Within r²SCAN, Pd<sub>2</sub>La<sub>2</sub>Sr (P4/mbm, no. 127) is found to have an enthalpy of formation of -0.6 eV/atom.
LaBa<sub>3</sub>O<sub>4</sub> (I4/mmm, no. 139) was studied in r²SCAN, where its enthalpy of formation equals -2.8 eV/atom.